underdense amorphous InGaZnO₄ of density 5.53 g/cm³, O vacancy (charge +1; the missing O was bonded to 2 In and 2 Zn; nearest metals In at 1.9 Å, In at 2.2 Å, Zn at 2.4 Å, Zn at 3.1 Å and Zn at 3.6 Å); hybrid DFT (HSE06) (remark: not checked against measurements; a learned potential made the glass); E_q − ½(E_(q−1) + E_(q+1)) (> 0: charge state q never stable): 0.50 eV